First-principles data

- monoclinic (P21/c) HfO2 with Ba on 6.25% of the cation sites and compensating vacancies on 3.12% of the O sites, clamped to the polar phase's (001) plane at -2% biaxial strain, in its own lowest orientation, one quasi-random Hf30Ba2O62 cell: r2SCAN+rVV10 (remark: the monoclinic phase is strongly distorted) average Bader charge of Ba 1.53 e, average Bader charge of Hf 2.71 e, average Bader charge of O -1.36 e